HSE06 predicts that a (110)-oriented surface of CuAsO4 (No. 109) (4.5 Å thick layer) has a conduction band minimum below the vacuum level of 7.12 eV. r2SCAN predicts that a (10-10)-oriented surface of Pd6InBi2 (No. 189) (6.5 Å thick layer) has a work function of 4.33 eV.